PBE gives Cs3RbCl4 (space group I4/mmm) an average volume per atom of 36.0 Å^3/atom.